Computed values

At the r2SCAN level, ScHfAg4 in P4/mmm shows a maximum ρλ over the transport axes of 83.6 ×10⁻¹⁶ Ω m².